Calculations on Mn substituting for Si at the coincidence interface of tetragonal WSi$_{2}$(110) with Si-terminated 3C-SiC(111) (solute coverage 1 atom per 0.71 nm², 4:9 coincidence cell, 0.2° rotation, SiC strained -1.7% and -2.5%) with r²SCAN (remark: not checked against measurements; an idealized interface, with no sites tried inside the SiC; may not be fully relaxed) yield a surface segregation energy of a substitutional solute from bulk WSi$_{2}$ onto the WSi$_{2}$ fracture surface (< 0 when bound) of -1.40 eV. With RPBE at r2SCAN's lattice, we obtain for a P-on-In antisite defect in InP (charge 0, C3v symmetry, local vibrational mode: the 3rd highest of 6, mostly of atoms other than the defect's P, in a phonon gap) (remark: its lab check passed, but had no case like this) a harmonic vibrational frequency (64-site supercell, single k-point) of 274 cm^-1. With r2SCAN+rVV10//rev-vdW-DF2, we obtain for the reaction Rh(CH2CHCH2)(CO)2* → Rh(CO)2* + CH2CHCH2* on Si-terminated MnP-type RhSi(011) (axes b < a < c) precovered with 7.6 Cl per nm² (supercell area of 1.58 nm²) (remark: the same calculation in rev-vdW-DF2 missed its lab check on clean surfaces' barriers; the layer rearranges into a higher form than its reference, and a lower one may exist; the barrier may be too high, as the path starts above the reactants' lowest state) a barrier height from the adsorbed reactant to the transition state of 0.72 eV. Calculations on a ZrSSe (Se-Zr-S from the bottom) on PtSe$_{2}$ bilayer with the top layer displaced halfway from the AbC AbC toward the AbC BcA stacking (stacking listed bottom to top, anions in uppercase, layers strained to a common in-plane lattice constant) with rev-vdW-DF2 (remark: not checked against measurements) yield an electrostatic potential offset between vacuum plateaus (top minus bottom) of -19.8 mV. With r²SCAN, we obtain for Ge diffusion by exchange with a vacancy in ZrB$_{2}$ (P6/mmm) (substitutional on the Zr site, paired with V_Zr) (remark: this method missed its lab check; may not be converged with the cell's size) an extrinsic diffusion activation energy (fixed vacancy concentration) of 3.61 eV. Calculations on the non-polar Pbcn phase of HfO$_{2}$ with 6.25% of the cations replaced by Mg and 12.5% by Ta (stress-free, Hf$_{26}$Ta$_{4}$Mg$_{2}$O$_{64}$ SQS supercell, one configuration) with PBEsol (remark: not checked against measurements) yield an E − E_Pca2_1 of 40.9 meV per formula unit. Calculations on a substitutional Cu impurity at the Ga site in GaP (charge -1, spin 1/2, about C1 symmetry, nucleus: P with 1 Cu at 2.30 Å and 3 Ga at 2.34 to 2.36 Å, 2.3 Å from the atom with the most spin) with HSE06 (remark: the isotropic part lacks core polarization) yield a ³¹P principal hyperfine coupling constant (smallest in magnitude) of 175 MHz, an intermediate-magnitude principal value of the ³¹P hyperfine tensor of 177 MHz and a largest-magnitude principal value of the ³¹P hyperfine tensor of 425 MHz. Calculations on a loss peak (mostly the O-H stretch of hydrogen-bonded OH bonded to Al and In) in the infrared difference spectrum (after less before, reacting groups only, field normal to the surface, 20 cm-1 line width) of the step O-H* + O-AlCl2* → (O)2AlCl* + HCl (earlier: AlCl3 monomer binds at O-H and loses Cl as HCl) on amorphous InGaZnO4 with 6.9 OH per nm² (1.2 nm² cell) with r2SCAN+rVV10 (remark: not checked against measurements; one small patch, and a learned potential made the glass; other bonds also changed, which the equation doesn't show; the product may have lower forms) yield an integrated IR intensity of a single line as high as the loss peak, per cell of 210 km/mol. Calculations on a freestanding [100]-oriented nanowire, 1.17 nm in diameter, of AuAl$_{2}$ (Fm$\bar{3}$m) (modeled as a periodic Al$_{24}$Au$_{12}$ cell of 36 atoms) with r²SCAN (remark: partly reconstructed from the ideal cut) yield a DOS at E$_{F}$ of 0.637 states/(eV atom). Calculations on the etch step (*Ge)3GeBr + HF(g) → (*Ge)2GeBrF + *GeH (HF breaking the Ge-Ge back bond) on Br-terminated Ge(111) (one Br per surface Ge atom) (cell area 1.25 nm²) with r2SCAN+rVV10 (remark: other bonds change too; the product probably lies well above its usual form) yield a length of the newly formed Ge–F bond in the product of 1.77 Å and a length of the newly formed Ge–H bond in the product of 1.58 Å. With r²SCAN, we obtain for a Ga atom (bonded to 4 O; 3.62 Å from the defect) at an O vacancy holding one H (charge -1; as H on metal; the missing O was bonded to 1 Ga and 3 Zn; nearest metals Ga at 1.7 Å, Zn at 1.9 Å, Zn at 2.1 Å, Zn at 2.3 Å and Ga at 3.5 Å) in amorphous Ga-Zn oxide (Ga:Zn = 1:2) (remark: not checked against measurements; a learned potential made the glass; metals trap two of the electrons, and in HSE06 such forms are almost never as stable as charge +1; without the cell's charged background, about 0.2 eV higher per unit of positive charge; with the core hole its sign may differ) a Ga 1s binding energy shift without final-state effects, relative to the Ga average in the defect-free film of -0.16 eV and an initial-state chemical shift of the Ga 1s XPS binding energy from the same atom's defect-free value of -0.15 eV. With r2SCAN on HSE06 geometries, we obtain for a substitutional Co impurity at the Al site in corundum (Al$_{2}$O$_{3}$) (charge -1, spin 3/2, about C3 symmetry, nucleus: O with 3 Al at 1.81 to 1.92 Å and 1 Co at 1.97 Å, 1.97 Å from the atom with the most spin, mean of 3 alike) (remark: in a test radical the isotropic part was over 25% off the all-electron value) an a$_{iso}$(¹⁷O) of -14.8 MHz and an axial component of the ¹⁷O hyperfine tensor, (A∥ − A$_{iso}$)/2 of -3.29 MHz.